| crystal | system | theory | remark | result |
|---|---|---|---|---|
| a C dangling bond (backed by three C) near the interface of SiO2 on diamond(111) | 0.7 Å into the diamond from interface 2, total charge 0, reaction: C• + H2 → C-H + H | r2SCAN | one path at one site in one model; only H's modes are counted; not checked against measurements | vibrational zero-point term in the forward activation barrier for ¹H -0.048 eV; ZPE correction to the forward barrier (D) -0.034 eV; zero-point energy correction to the reverse barrier for hydrogen -0.059 eV; zero-point contribution to the barrier of the back reaction with deuterium -0.042 eV; zero-point energy contribution to ΔE of reaction, with hydrogen 0.011 eV; ΔZPE of reaction for D 0.008 eV |
| Si dangling bond with three Si back-bonds in the near-interface region of Si(001) covered by HfO2 | 0.7 Å into the Si from interface 2, the lower (001) face of Si against HfO2, total charge 0, reaction: Si• + H2S → Si-SH + H | r2SCAN | one path at one site in one model; a route with other bond changes is lower; the released atom ends up bonded, not free; the reactants have a lower arrangement; only H's modes are counted; not checked against measurements | vibrational zero-point term in the forward activation barrier for ¹H -0.093 eV; ZPE correction to the forward barrier (D) -0.065 eV; zero-point energy correction to the reverse barrier for hydrogen -0.073 eV; zero-point contribution to the barrier of the back reaction with deuterium -0.051 eV; zero-point energy contribution to ΔE of reaction, with hydrogen -0.020 eV; ΔZPE of reaction for D -0.014 eV |
| germanium dangling bond with two Ge neighbors and one O neighbor, near the interface between Ge(001) and SiO2 | 0.6 Å into the Ge from interface 1, total charge 0, reaction: Ge• + NH3 → Ge-NH2 + H | r2SCAN | one path at one site in one model; the bonds that change differ from those named; the released atom ends up bonded, not free; the reactants have a lower arrangement; only H's modes are counted; not checked against measurements | vibrational zero-point term in the forward activation barrier for ¹H -0.267 eV; ZPE correction to the forward barrier (D) -0.189 eV; zero-point energy correction to the reverse barrier for hydrogen -0.105 eV; zero-point contribution to the barrier of the back reaction with deuterium -0.074 eV; zero-point energy contribution to ΔE of reaction, with hydrogen -0.162 eV; ΔZPE of reaction for D -0.114 eV |
| arsenic dangling bond with two Ga and one In back-bond neighbors near the interface between Al2O3 and In0.5Ga0.5As(110) | 1.1 Å into the In0.5Ga0.5As from interface 2, the lower (110) face of In0.5Ga0.5As against Al2O3, total charge 0, reaction: As-H → bare As + H on a nearby anion | r2SCAN | one path at one site in one model; an end point may not be fully relaxed; more than one step, with one saddle converged; the path dips below its start; only H's modes are counted; not checked against measurements | vibrational zero-point term in the forward activation barrier for ¹H -0.080 eV; ZPE correction to the forward barrier (D) -0.057 eV; zero-point energy correction to the reverse barrier for hydrogen -0.154 eV; zero-point contribution to the barrier of the back reaction with deuterium -0.109 eV; zero-point energy contribution to ΔE of reaction, with hydrogen 0.074 eV; ΔZPE of reaction for D 0.053 eV |
| reaction Ru(acac)2(CO)2* + O* → Ru(CH3C(O)CHC(CH2)O)(acac)(CO)2* + OH* on Ru(10-15) | acac: acetylacetonate | rev-vdW-DF2 | a lower path, on which other bonds change too, may exist; the barrier may be far too high, as the path may not begin at the reactant's lowest pose | zero-point energy correction to the forward activation energy -0.22 eV |
| undercoordinated O with one Si neighbor near the interface of amorphous SiO2 on monolayer MoS2 | 1.6 Å into the amorphous SiO2 from interface 1, total charge 0, reaction: O-H + H′2 → O-H′ + HH′ | r²SCAN+rVV10 | one path at one site in one model; only H's modes are counted; the same calculation in HSE06 missed its lab check | vibrational zero-point term in the forward activation barrier for ¹H 0.008 eV; ZPE correction to the forward barrier (D) 0.006 eV; zero-point energy correction to the reverse barrier for hydrogen 0.010 eV; zero-point contribution to the barrier of the back reaction with deuterium 0.007 eV; zero-point energy contribution to ΔE of reaction, with hydrogen -0.001 eV; ΔZPE of reaction for D -0.001 eV |
| a Si dangling bond (backed by one Ge, one O and one Si) near the interface of HfO2/SiO2 on Si0.5Ge0.5(001) strained to Si | 0.4 Å into the Si0.5Ge0.5 from interface 4, the lower (001) face of Si0.5Ge0.5 against SiO2, total charge 0, reaction: Si-H + H2O → Si-OH + H2 | r2SCAN | one path at one site in one model; the products have a lower arrangement; only H's modes are counted; not checked against measurements | vibrational zero-point term in the forward activation barrier for ¹H -0.151 eV; ZPE correction to the forward barrier (D) -0.107 eV; zero-point energy correction to the reverse barrier for hydrogen -0.026 eV; zero-point contribution to the barrier of the back reaction with deuterium -0.019 eV; zero-point energy contribution to ΔE of reaction, with hydrogen -0.125 eV; ΔZPE of reaction for D -0.088 eV |
| dangling bond of O3≡Si• type near the Si(110)/SiO2 interface | 4.3 Å into the amorphous SiO2 from interface 2, total charge 0, reaction: Si-H + HCl → Si-Cl + H2 | r2SCAN | one path at one site in one model; the reactants have a lower arrangement; only H's modes are counted; not checked against measurements | vibrational zero-point term in the forward activation barrier for ¹H -0.078 eV; ZPE correction to the forward barrier (D) -0.055 eV; zero-point energy correction to the reverse barrier for hydrogen 0.020 eV; zero-point contribution to the barrier of the back reaction with deuterium 0.014 eV; zero-point energy contribution to ΔE of reaction, with hydrogen -0.098 eV; ΔZPE of reaction for D -0.070 eV |